Calculated properties

With ωB97M-V//ωB97X-D3(BJ), we obtain for the formation of Cu(SiF2I) from CuI and SiF2 via gas-phase insertion (remark: this method missed its lab check on activation energies; part of the path wasn't followed, so the barrier may be higher) an enthalpy of the singlet transition state relative to the separated reactants at 298 K of -76.0 kJ/mol.